First-principles data

At the DFT-r2SCAN level, a neutral Cl vacancy in CsMnCl3 (space group Pm-3m) (40-atom cell, from the pure elements) (remark: doubtful: it includes the strain energy of another functional's geometry) shows an E$_{form}$ of 4.64 eV.

According to r2SCAN+rVV10, Ni substituting for Ge (NiGe) in orthorhombic CuGeO$_3$ (1-in-6 replacement) (remark: not the ground state; doubtful) has an energy of substitution of 3.48 eV.